We ran PET-OMAD-S (machine-learned potential) on a substitutional Ge impurity at the Al site in ordered Ga0.5Al0.5As0.5Sb0.5 (R3m) (1 out of 7) and found that its ΔE_sub is 1.12 eV.
We ran RPBE+D3 on Hg substituting for In in Ga2InN3 (P3m1) (1 in 4) (remark: doubtful: it includes the strain energy of another functional's geometry) and found that its ΔE_sub is 3.11 eV.
When a substitutional C impurity at the N site in ZrHfN (Pmn21) (1 out of 8) is calculated with PBEsol, the ΔE_sub is 2.04 eV.
When a substitutional In impurity at the Zn site in ordered Cd0.25Mg0.5Zn0.25O (Amm2) (1 out of 4) is calculated with PBEsol, the ΔE_sub is 0.40 eV.
We ran PET-OMat-S (machine-learned potential) on a substitutional Mg impurity at the Zn site (site 1 of 3) in ordered Cd0.25Zn0.75O (Pm) (1 out of 12) and found that its ΔE_sub is -2.40 eV.
When a substitutional Te impurity at the Se site in ZrSSe (Imma) (1 out of 8) is calculated with MACE-MPA-0 (machine-learned potential), the ΔE_sub is 0.72 eV.
When a substitutional Bi impurity at the Mg site (site 1 of 3) in Mg7CaSi4 (P-43m) (1 out of 14) is calculated with r²SCAN (remark: doubtful: it includes the strain energy of another functional's geometry), the ΔE_sub is 1.80 eV.
We ran PBEsol on a substitutional Sb impurity at the Si site in MnP-type palladium monosilicide (1 out of 16) and found that its ΔE_sub is 1.11 eV.
When H substituting for O (site 4 of 4) in Hf2TiSnO8 (P2) (1 in 32) is calculated with PBE, the ΔE_sub is 4.51 eV.
We ran rev-vdW-DF2 on a substitutional P impurity at the Se site (site 2 of 2) in PdPtSe4 (P21/c) (1 out of 16) and found that its ΔE_sub is -0.24 eV.
When a substitutional Sn impurity at the Al site (site 2 of 2) in GaAl2P3 (P3m1) (1 out of 8) is calculated with PBEsol (remark: doubtful: it includes the strain energy of another functional's geometry), the ΔE_sub is 1.88 eV.
We ran LAK on a substitutional P impurity at the Si site (next to 1 Ge and 3 Si) in ordered Ge0.4Si0.6 (Cm) (1 out of 18) (remark: doubtful: it includes the strain energy of another functional's geometry) and found that its ΔE_sub is 0.80 eV.
When a substitutional Sb impurity at the Se site in ordered Mg0.5Zn0.5S0.75Se0.25 (P3m1) (biaxially strained by +1.6% in the ordered crystal's own (0001) plane, 1 out of 4) is calculated with AM05 (remark: doubtful: it includes the strain energy of another functional's geometry), the ΔE_sub is 2.57 eV.
We ran PET-MAD-S 1.6 (machine-learned potential) on a substitutional Zn impurity at the Ga site in GaHf2Sb3 (P-4m2) (1 out of 4) and found that its ΔE_sub is 0.29 eV.
We ran PBE on a substitutional Sb impurity at the Sn site in ordered Sn0.125Ge0.875 (Amm2) (1 out of 4) and found that its ΔE_sub is 0.33 eV.
We ran LDA on Ga substituting for Ge in GeSb2Te4 (R-3m) (1 in 4) and found that its ΔE_sub is -0.34 eV.
When N substituting for C (3-fold site) in SnSi2CGe2 (P1) (1 in 6) is calculated with r²SCAN, the ΔE_sub is -1.14 eV.
When a substitutional Si impurity at the Ga site in ordered In1.5Ga0.5O3 (R3) (1 out of 4) is calculated with SevenNet-0 (machine-learned potential), the ΔE_sub is -1.43 eV.
We ran PBE+D3 on a substitutional Al impurity at the Sn site in beta-tritin tetranitride (1 out of 12) (remark: doubtful: it includes the strain energy of another functional's geometry) and found that its ΔE_sub is -2.11 eV.
We ran LAK on a substitutional vanadium impurity at the Ta site in tantalum monophosphide (TaP) (I41md) (1 out of 18) (remark: doubtful: it includes the strain energy of another functional's geometry) and found that its ΔE_sub is 0.55 eV.
We ran PBE on a substitutional Al impurity at the Si site (next to 1 Si and 3 Sn) in ordered Si0.5Ge0.25Sn0.25 (P3m1) (1 out of 18) and found that its ΔE_sub is 0.37 eV.
When a substitutional Ti impurity at the Zr site in ordered Hf0.5Zr0.5SiS (P4mm) (1 out of 4) is calculated with SevenNet-l3i5 (machine-learned potential), the ΔE_sub is 0.65 eV.
When S substituting for N (site 1 of 2) in YSc2N3 (C2/m) (1 in 15) is calculated with PBE (remark: doubtful), the ΔE_sub is 0.30 eV.
When a substitutional P impurity at the Si site in 2H-carborundum (1 out of 18) is calculated with PBE, the ΔE_sub is 2.40 eV.